Calculated properties

a-Ga-Zn-O (cation ratio Ga:Zn = 1:5), Zn atom (neighbours O at 1.94, 1.96 and 2.02 Å; nearest metal Zn at 2.54 Å; 2.83 Å from the defect) at an O vacancy holding one H (charge 0; as H on metal; the missing O was bonded to 2 Ga and 1 Zn; nearest metals Ga at 1.9 Å, Ga at 2.1 Å, Zn at 2.5 Å, Zn at 2.8 Å and Zn at 2.8 Å) by r2SCAN (remark: not checked against measurements; a learned potential made the glass; it may ionize in a larger cell; the isotropic part lacks core polarization; this form is never the stable one in HSE06) => isotropic ⁶⁷Zn hyperfine coupling 186 MHz, principal ⁶⁷Zn hyperfine value (smallest in size) 172 MHz, principal ⁶⁷Zn hyperfine value (middle in size) 179 MHz, principal ⁶⁷Zn hyperfine value (largest in size) 207 MHz
a-In–Ga–Zn–O with cation ratio In:Ga:Zn = 1:3:6, Zn atom (neighbours O at 1.93, 1.98 and 2.04 Å; nearest metal Zn at 2.80 Å; 1.58 Å from the defect) at an O vacancy with one H 2.4 Å away (charge 0; as H on metal; the missing O was bonded to 1 Ga and 2 Zn; the metals nearest to the vacant site are Zn at 1.6 Å, Ga at 1.8 Å, Ga at 2.7 Å, Zn at 2.9 Å and Zn at 3.4 Å) by HSE06 on r2SCAN geometries (remark: not checked against measurements; a learned potential made the glass; the isotropic part lacks core polarization; this form is never the stable one in HSE06) => isotropic ⁶⁷Zn hyperfine coupling 300 MHz, principal ⁶⁷Zn hyperfine value (smallest in size) 290 MHz, principal ⁶⁷Zn hyperfine value (middle in size) 290 MHz, principal ⁶⁷Zn hyperfine value (largest in size) 320 MHz
a-Ga-Zn-O (cation ratio Ga:Zn = 2:1), Zn atom (neighbours O at 1.95, 1.99 and 2.01 Å; H at 1.76 Å; nearest metal Ga at 3.00 Å; 1.76 Å from the defect) at an O vacancy holding one H (charge 0; as H on metal; the missing O was bonded to 2 Ga and 1 Zn; nearest metals Ga at 1.8 Å, Zn at 2.0 Å, Ga at 2.4 Å, Ga at 2.6 Å and Zn at 3.2 Å) by HSE06 on r2SCAN geometries (remark: not checked against measurements; a learned potential made the glass; it may ionize in a larger cell; the isotropic part lacks core polarization; this form is never the stable one in HSE06) => isotropic ⁶⁷Zn hyperfine coupling 65.0 MHz, principal ⁶⁷Zn hyperfine value (smallest in size) 61.0 MHz, principal ⁶⁷Zn hyperfine value (middle in size) 61.9 MHz, principal ⁶⁷Zn hyperfine value (largest in size) 72.2 MHz
a-In-Zn-O (cation ratio In:Zn = 1:3), Zn atom (neighbours O at 1.96, 1.99 and 2.04 Å; nearest metal Zn at 2.79 Å; 5.29 Å from the defect) with the most spin in its sphere at an O vacancy holding one H (charge 0; as H on metal; the missing O was bonded to 4 Zn; nearest metals Zn at 1.9 Å, Zn at 2.1 Å, Zn at 2.1 Å, Zn at 2.7 Å and Zn at 3.3 Å) by LAK on r2SCAN geometries (remark: not checked against measurements; a learned potential made the glass; the structure isn't a minimum in HSE06; it may ionize in a larger cell; the isotropic part lacks core polarization; this form is never the stable one in HSE06) => isotropic ⁶⁷Zn hyperfine coupling 429 MHz, principal ⁶⁷Zn hyperfine value (smallest in size) 418 MHz, principal ⁶⁷Zn hyperfine value (middle in size) 418 MHz, principal ⁶⁷Zn hyperfine value (largest in size) 450 MHz